First-principles data

- Ag2Cs3RbSb2 (space group Pm): r²SCAN+rVV10 shifted to the HSE06 gap long-wavelength limit of the optical refractive index n∞ 2.59, high-frequency dielectric constant ε∞ 6.72, index of refraction at 589 nm 3.27, optical anisotropy Δn in the long-wavelength limit 0.366, birefringence at 589 nm 0.844, absorption threshold for vertical transitions at α = 1 μm⁻¹ 1.92 eV
- AlGaMgSe2Te2 (space group P1): r²SCAN+rVV10 shifted to the HSE06 gap long-wavelength limit of the optical refractive index n∞ 2.54, high-frequency dielectric constant ε∞ 6.46, index of refraction at 589 nm 2.76, optical anisotropy Δn in the long-wavelength limit 0.060, birefringence at 589 nm 0.105, absorption threshold for vertical transitions at α = 1 μm⁻¹ 2.78 eV
- MgTe3Zn2 (space group Cc): r²SCAN+rVV10 shifted to the HSE06 gap long-wavelength limit of the optical refractive index n∞ 2.57, high-frequency dielectric constant ε∞ 6.59, index of refraction at 589 nm 2.79, optical anisotropy Δn in the long-wavelength limit 0.006, birefringence at 589 nm 0.014, absorption threshold for vertical transitions at α = 1 μm⁻¹ 2.63 eV
- Po2SeSr3 (space group P-3m1): r²SCAN shifted to the HSE06 gap+SOC long-wavelength limit of the optical refractive index n∞ 2.49, high-frequency dielectric constant ε∞ 6.19, index of refraction at 589 nm 2.92, optical anisotropy Δn in the long-wavelength limit 0.014, birefringence at 589 nm 0.044, absorption threshold for vertical transitions at α = 1 μm⁻¹ 2.08 eV
- FrAuPo (space group Pmma): r²SCAN shifted to the HSE06 gap+SOC long-wavelength limit of the optical refractive index n∞ 2.75, high-frequency dielectric constant ε∞ 7.55, index of refraction at 589 nm 3.50, optical anisotropy Δn in the long-wavelength limit 0.804, birefringence at 589 nm 1.771, absorption threshold for vertical transitions at α = 1 μm⁻¹ 1.33 eV
- Pb3TeO6 (space group R-3): r²SCAN shifted to the HSE06 gap long-wavelength limit of the optical refractive index n∞ 2.23, high-frequency dielectric constant ε∞ 4.98, index of refraction at 589 nm 2.34, optical anisotropy Δn in the long-wavelength limit 0.022, birefringence at 589 nm 0.036, V-number 14
- LuNpO6Ra2 (space group Fm-3m): r²SCAN shifted to the HSE06 gap long-wavelength limit of the optical refractive index n∞ 2.01, high-frequency dielectric constant ε∞ 4.03, index of refraction at 589 nm 2.05, V-number 35, absorption threshold for vertical transitions at α = 1 μm⁻¹ 3.48 eV, computed excess of the optical onset over the energy gap 0.43 eV
- Na2Ni2S4Zr (space group P-1): r²SCAN shifted to the HSE06 gap long-wavelength limit of the optical refractive index n∞ 3.44, high-frequency dielectric constant ε∞ 11.8, index of refraction at 589 nm 3.11, optical anisotropy Δn in the long-wavelength limit 1.437, birefringence at 589 nm 1.087, absorption threshold for vertical transitions at α = 1 μm⁻¹ 0.87 eV
- Cs2InTiBr6 (space group C2/m): r²SCAN+U+rVV10 shifted to the HSE06 gap long-wavelength limit of the optical refractive index n∞ 1.93, high-frequency dielectric constant ε∞ 3.71, index of refraction at 589 nm 2.06, optical anisotropy Δn in the long-wavelength limit 0.077, birefringence at 589 nm 0.165, absorption threshold for vertical transitions at α = 1 μm⁻¹ 2.27 eV
- CsTl2OsCl8 (space group P2/m): r²SCAN+rVV10 shifted to the HSE06 gap long-wavelength limit of the optical refractive index n∞ 2.80, high-frequency dielectric constant ε∞ 7.84, index of refraction at 589 nm 1.82, optical anisotropy Δn in the long-wavelength limit 0.921, birefringence at 589 nm 0.948, absorption threshold for vertical transitions at α = 1 μm⁻¹ 0.88 eV
- Bi3LaSr3 (space group P213): r²SCAN+rVV10 shifted to the HSE06 gap long-wavelength limit of the optical refractive index n∞ 3.51, high-frequency dielectric constant ε∞ 12.3, index of refraction at 589 nm 4.13, absorption threshold for vertical transitions at α = 1 μm⁻¹ 1.14 eV, computed excess of the optical onset over the energy gap 0.03 eV, absorption threshold for vertical transitions at α = 10 μm⁻¹ 1.58 eV
- C5H18Cl3N5O3RuS (space group P21): r²SCAN+rVV10 shifted to the HSE06 gap long-wavelength limit of the optical refractive index n∞ 1.77, high-frequency dielectric constant ε∞ 3.12, index of refraction at 589 nm 1.81, optical anisotropy Δn in the long-wavelength limit 0.265, birefringence at 589 nm 0.312, V-number 24
- C10H10Br4Cl2N2O2U (space group P-1): r²SCAN+rVV10 shifted to the HSE06 gap long-wavelength limit of the optical refractive index n∞ 1.79, high-frequency dielectric constant ε∞ 3.19, index of refraction at 589 nm 1.83, optical anisotropy Δn in the long-wavelength limit 0.254, birefringence at 589 nm 0.281, V-number 23
- MoN3Y (space group P21/m): r²SCAN shifted to the HSE06 gap long-wavelength limit of the optical refractive index n∞ 2.76, high-frequency dielectric constant ε∞ 7.59, index of refraction at 589 nm 3.11, optical anisotropy Δn in the long-wavelength limit 0.211, birefringence at 589 nm 0.443, absorption threshold for vertical transitions at α = 1 μm⁻¹ 1.98 eV
- LiCrVO4 (space group Imma): r²SCAN+U shifted to the HSE06 gap long-wavelength limit of the optical refractive index n∞ 2.14, high-frequency dielectric constant ε∞ 4.58, index of refraction at 589 nm 2.22, optical anisotropy Δn in the long-wavelength limit 0.160, birefringence at 589 nm 0.190, absorption threshold for vertical transitions at α = 1 μm⁻¹ 2.80 eV
- CuH3O7STb (space group Pnma): r²SCAN shifted to the HSE06 gap long-wavelength limit of the optical refractive index n∞ 1.64, high-frequency dielectric constant ε∞ 2.70, index of refraction at 589 nm 1.66, optical anisotropy Δn in the long-wavelength limit 0.033, birefringence at 589 nm 0.037, V-number 65
- C16H8Br2N2 (space group Cc): r²SCAN+rVV10 shifted to the HSE06 gap long-wavelength limit of the optical refractive index n∞ 2.01, high-frequency dielectric constant ε∞ 4.03, index of refraction at 589 nm 2.20, optical anisotropy Δn in the long-wavelength limit 0.743, birefringence at 589 nm 1.044, V-number 4.5
- AuV2O6 (space group P-1): r²SCAN+U shifted to the HSE06 gap long-wavelength limit of the optical refractive index n∞ 2.58, high-frequency dielectric constant ε∞ 6.67, index of refraction at 589 nm 2.52, optical anisotropy Δn in the long-wavelength limit 0.869, birefringence at 589 nm 1.114, absorption threshold for vertical transitions at α = 1 μm⁻¹ 1.67 eV
- Cd(NO3)(OH)·H2O (space group Pbca): r²SCAN+rVV10 shifted to the HSE06 gap long-wavelength limit of the optical refractive index n∞ 1.65, high-frequency dielectric constant ε∞ 2.71, index of refraction at 589 nm 1.67, optical anisotropy Δn in the long-wavelength limit 0.190, birefringence at 589 nm 0.204, V-number 45
- Cl8PbTcTl2 (space group P-1): r²SCAN+rVV10 shifted to the HSE06 gap long-wavelength limit of the optical refractive index n∞ 2.15, high-frequency dielectric constant ε∞ 4.63, index of refraction at 589 nm 2.36, optical anisotropy Δn in the long-wavelength limit 0.177, birefringence at 589 nm 0.272, absorption threshold for vertical transitions at α = 1 μm⁻¹ 2.32 eV
- C8H5N4NaO4 (space group P-1): r²SCAN+rVV10 shifted to the HSE06 gap long-wavelength limit of the optical refractive index n∞ 1.85, high-frequency dielectric constant ε∞ 3.44, index of refraction at 589 nm 2.12, optical anisotropy Δn in the long-wavelength limit 0.644, birefringence at 589 nm 1.125, absorption threshold for vertical transitions at α = 1 μm⁻¹ 2.45 eV
- Mn2Pd3O8 (space group C2/m): r²SCAN+U shifted to the HSE06 gap long-wavelength limit of the optical refractive index n∞ 2.83, high-frequency dielectric constant ε∞ 8.00, index of refraction at 589 nm 3.52, optical anisotropy Δn in the long-wavelength limit 0.138, birefringence at 589 nm 0.525, absorption threshold for vertical transitions at α = 1 μm⁻¹ 2.16 eV
- RbS4Sn (space group P21/c): r²SCAN+rVV10 shifted to the HSE06 gap long-wavelength limit of the optical refractive index n∞ 2.25, high-frequency dielectric constant ε∞ 5.06, index of refraction at 589 nm 2.40, optical anisotropy Δn in the long-wavelength limit 0.211, birefringence at 589 nm 0.263, absorption threshold for vertical transitions at α = 1 μm⁻¹ 2.59 eV
- Tl3ThCl7 (space group Cm): r²SCAN+rVV10 shifted to the HSE06 gap long-wavelength limit of the optical refractive index n∞ 1.96, high-frequency dielectric constant ε∞ 3.85, index of refraction at 589 nm 2.02, optical anisotropy Δn in the long-wavelength limit 0.024, birefringence at 589 nm 0.027, V-number 25